First-principles data

At the DFT-r2SCAN level, a Σ9(221) grain boundary in Cu with S in hole 1 and C in hole 3 and its roomy atom taken out and S for its tight atom shows an excess volume of 2.38 Å and a specific GB resistivity γ of 2.223 fΩ m².

According to DFT-r2SCAN, a Σ3(112) CSL boundary in W hosting sulfur in interstitial void no. 1 has an excess volume of 1.12 Å and a specific GB resistivity γ of 2.147 fΩ m².

According to DFT-r2SCAN, a Σ27(552) grain boundary in Mo (second configuration) with N at interstitial site 2 and substitutional N at the loose site has an excess volume of 0.824 Å and a specific GB resistivity γ of 1.033 fΩ m².

According to DFT-r2SCAN, a Σ11(332) grain boundary in W with B in hole 2 and N in hole 3 and P for its roomy atom has an excess volume of 1.21 Å and a specific GB resistivity γ of 1.731 fΩ m².

At the DFT-r2SCAN level, a Σ17(410) Mo grain boundary co-doped with C (interstitial, site 1) and S (substitutional, tight site) shows an excess volume of 0.579 Å and a specific GB resistivity γ of 1.031 fΩ m².

According to DFT-r2SCAN, a Σ9(114) grain boundary in Mo (structure 2) with S at interstitial site 2 has an excess volume of 0.710 Å and a specific GB resistivity γ of 1.290 fΩ m².

According to DFT-r2SCAN, the Mo Σ19(116) GB with O_Mo at the loose site has an excess volume of 0.919 Å and a specific GB resistivity γ of 1.053 fΩ m².

At the DFT-r2SCAN level, a (31-40) grain boundary in Ru, second form, with O for its roomy atom shows an excess volume of 0.661 Å and a specific GB resistivity γ of 1.190 fΩ m².